clean molybdenum (110) surface, reaction BuSH → C4H9S* + H* (by C-H scission; BuSH = butanethiol), 1.12 nm² supercell by r2SCAN+rVV10 => atoms-in-molecules (AIM) charge of the reacting Mo atom at the transition state 0.21 e, atoms-in-molecules (AIM) charge of the reacting C atom at the transition state -0.26 e, atoms-in-molecules (AIM) charge of the reacting H atom at the transition state -0.11 e